Calculated properties

formula & symmetry & case & method & remark & result \\
\hline
LiNaPb2Cl6 & R3, no. 146 & R3-type order, 12% pairs of dissimilar atoms & r²SCAN & - & formation energy -1.6 eV per atom \\
Ag5FCl4 & I4/mmm, no. 139 & - & GFN1-xTB (tight binding) & - & lowest optical phonon at the zone centre (negative if imaginary) -51.11 cm⁻¹ \\
SrPtCu4 & P-6m2, no. 187 & - & r²SCAN & - & volume 16 Å³ per atom \\
Hf3C2Sb & P63/mmc & -0.75% biaxial strain in the (0001) plane & AM05 & - & computed band gap 0.0 eV \\
ZnTl3AsSe4 & P1, no. 1 & biaxially strained by +1% in the (001) plane & HSEsol & - & computed band gap 0.7 eV \\
HfZr2S5Te & P1, no. 1 & biaxially strained by +1% in the (001) plane & optPBE-vdW & - & hole mass (harmonic mean over directions) 0.384 m_e \\
NbRh8 & I4/mmm, no. 139 & - & GGA-PBEsol & - & computed band gap 0.0 eV \\
Sr3Ga3Ge2TaO14 & P321, no. 150 & biaxially strained by +3% in the (0001) plane & r²SCAN & - & mean electron effective mass 0.42 electron masses \\
Cd2LaNi & Cmcm & +1.5% uniaxial strain along [010] & SevenNet-l3i5 (machine-learned potential) & - & volume 23 Å³ per atom \\
ferroelectric thiourea (CH4N2S) & - & pressurized to 2 GPa & rVV10 & - & volume 9 Å³ per atom \\
Ge7S6Te & R-3m & - & PET-MAD-S 1.6 (machine-learned potential) & - & volume 21 Å³ per atom \\
ZrPd5Ga & P4/mmm, no. 123 & +1% strain applied along the [001] axis & DFT-LDA & - & density of states within about 0.2 eV of the Fermi level 0.174 states/eV per atom \\
ScCuGa2 & Cmcm, no. 63 & - & HSE & - & volume 16 Å³ per atom \\
ScWB2 & Amm2, no. 38 & - & r²SCAN & - & computed band gap 0.0 eV \\
CuTaVO6 & P1 & - & LDA+U & not the ground state & largest spin moment on one atom 0.680 μB \\
YPt2Zn3 & P6/mmm, no. 191 & - & GGA-PBEsol & doubtful & density of states within about 0.2 eV of the Fermi level 0.452 states/eV per atom \\
PbCdSn2Te4 & I4/mmm, no. 139 & - & r²SCAN & - & density 6.961 g/cm³; mean distance to the nearest neighbour 3.093 Å; lattice constant a 6.365 Å; lattice constant c 12.57 Å; mean distance from the Te site to its 6 nearest neighbours 3.170 Å \\
Y3Rh2Pt & P4/mmm, no. 123 & - & PET-OMAD-S (machine-learned potential) & - & bulk modulus 111 GPa \\
Sc4AgNi2Cd & R-3m, no. 166 & - & HISS & - & volume 18 Å³ per atom \\
Pt5SnSb & P4/mmm, no. 123 & - & OFR2 & - & volume 17 Å³ per atom \\
Sc6In2ON & P4/mmm & - & r2SCAN+rVV10 & - & volume 18 Å³ per atom \\
γ-MoC & P-6m2 & +1.5% biaxial strain in the (0001) plane & HISS & - & density of states within about 0.2 eV of the Fermi level 0.151 states/eV per atom; mean Fermi velocity 5.989 10⁵ m/s \\
Ni7Si & P-6m2, no. 187 & - & HSE & doubtful & formation energy -0.2 eV per atom \\
MgIn3 & Pm-3m, no. 221 & - & r²SCAN & - & bulk modulus 45 GPa \\